{"compound": "adatom of Au on free-standing monolayer MoS2 (2H) under 2% biaxial compression", "method": "dielectric-dependent range-separated hybrid r²SCAN", "stable defect charge q (EF = midgap) [e]": 0.00, "most positive stable charge state [e]": 1, "lower limit of the stable charge-state range [e]": -1}
{"compound": "an isolated pair of neutral Cr and Cu atoms", "system": "lowest electronic state found, head-on collision, by centre-of-mass energy", "method": "scalar-relativistic PBE0", "remark": "not checked against measurements", "closest-approach distance at 1 eV [angstrom]": 1.800, "closest-approach distance at 3 eV [angstrom]": 1.664, "closest-approach distance at 10 eV [angstrom]": 1.438, "closest-approach distance at 30 eV [angstrom]": 1.199, "closest-approach distance at 100 eV [angstrom]": 0.941, "closest-approach distance at 300 eV [angstrom]": 0.720}
{"compound": "single Mo adatom on a pseudomorphic Mo overlayer one atomic layer thick on Ru(0001)", "method": "transition-state theory on RPBE with r²SCAN+rVV10's prefactor", "remark": "not checked against measurements; the added element's arrangement is assumed", "surface-diffusion hop rate per path, lowest-barrier direction, 25 °C [s⁻¹]": 1.3e+07, "surface-diffusion hop rate per path, lowest-barrier direction, 100 °C [s⁻¹]": 1.5e+08, "surface-diffusion hop rate per path, lowest-barrier direction, 250 °C [s⁻¹]": 2.5e+09, "surface-diffusion hop rate per path, lowest-barrier direction, 400 °C [s⁻¹]": 1.2e+10}
{"compound": "HF₂⁻-mediated Si–O bond scission in the SiO₂ model cluster SiF₃-OSiF₃ in water", "system": "with 3 extra explicit water molecules and 1 M etchant, via an associative route", "method": "B3LYP-D4/C-PCM", "remark": "this method missed its lab check; rough, as its top isn't a saddle; a lower path may exist", "ΔG at 25 °C from the lower to the upper of the two points defining the ωB97M-V barrier [kJ mol⁻¹]": 47.0}
{"compound": "diamond-cubic Ge", "space_group": "Fd-3m", "system": "Al on Ge's site, charge -1", "method": "r2SCAN meta-GGA", "off-center displacement of Al [angstrom]": 0.00}
{"compound": "a-InGaZnO₄ obtained at a quenching rate of 3 K ps⁻¹", "system": "In atom (bonded to 6 O; 2.44 Å from the defect) at an O vacancy holding two H (charge +2; as one H on metal and a hydroxyl; the missing O was bonded to 2 In and 1 Zn; nearest metals In at 2.1 Å, Zn at 2.1 Å, In at 2.2 Å, Ga at 2.9 Å and Zn at 3.4 Å)", "method": "HSE06 on r²SCAN geometries", "remark": "such values missed their lab check, which had only other elements; a learned potential made the glass", "¹¹⁵In nuclear quadrupole coupling constant (C_Q) [MHz]": 193}
{"compound": "Rh (elemental rhodium)", "space_group": "Fm-3m, #225", "system": "silver replacing rhodium at the intrinsic stacking fault on the (111) plane", "method": "r2SCAN meta-GGA", "QTAIM charge of Ag in the site adjacent to the fault plane [e]": 0.06, "shortest interatomic distance from Ag at the site adjacent to the fault plane (closest site) [angstrom]": 2.727, "Bader charge of Ag far from the fault [e]": 0.06, "dNN(Ag) far from the fault [angstrom]": 2.725, "relaxation volume at a bulk-like site far from the fault plane [Å³]": 3.1}
{"compound": "am-Ga₂O₃", "system": "Ga atom (neighbours O at 1.81, 1.86, 1.93 and 1.98 Å; nearest metal Ga at 2.94 Å; 4.92 Å from the defect) at an O vacancy (charge +1; the missing O was bonded to 3 Ga; nearest metals Ga at 1.8 Å, Ga at 1.8 Å, Ga at 1.9 Å, Ga at 3.4 Å and Ga at 3.5 Å)", "method": "HSE06 on r²SCAN geometries", "remark": "a learned potential made the glass; this form is never the stable one in HSE06", "s-orbital spin population in the atom's PAW sphere [electrons]": 0.002, "l = 1 projected spin population in the atom's PAW augmentation sphere [electrons]": 0.002, "d-projected spin population within the atomic PAW sphere [electrons]": 0.001}
{"compound": "Si₃Ge (space group P-4m2) in which B replaces 2.08% of the Si atoms (7.5×10²⁰ cm⁻³)", "system": "ordered alloy, periodic array of neutral dopants, site beside 4 Si, at the undoped r2SCAN lattice, site symmetry -42m, no spin-orbit coupling", "method": "r2SCAN meta-GGA", "remark": "not checked against measurements; another form is close in energy, and other methods may prefer it", "doped-to-undoped band velocity ratio at the Fermi surface, corrected for supercell band folding": 0.99, "spectral weight of the band crossing EF after unfolding [%]": 99, "B character of the band at the Fermi surface [%]": 1.9, "fraction of the band on the replaced host atom prior to doping, at the Fermi surface [%]": 1.3}
{"compound": "slab model of the monoclinic ZrO₂ (-101) surface (P21/c, free-standing, 8 cation layers)", "system": "bare surfaces", "method": "HSE06 on r²SCAN+rVV10 geometries", "remark": "not checked against measurements; the k-mesh can miss a band edge", "electron affinity (EA) based on the bulk conduction band edge, averaged over the top and bottom surfaces [eV]": 2.12}
{"compound": "gaseous MoOCl(NEt2)⁻", "system": "doublet, anion of: chloro(diethylamido)oxomolybdenum", "method": "r²SCAN-D4//ωB97X-D3(BJ)", "electronic energy of the quartet relative to the doublet [eV]": 0.11}
{"compound": "wurtzite BeO", "space_group": "P63mc", "system": "vacancy of Be next to a vacancy of O, charge -2, atom: Be with 3 O at 1.69 to 1.71 Å, 1.5 Å from the defect", "method": "r2SCAN meta-GGA", "remark": "leaves out electrons in basins with no nucleus", "Be Bader charge q (ground state) [e]": 1.35, "defect-induced change in the Bader charge on beryllium [e]": -0.37}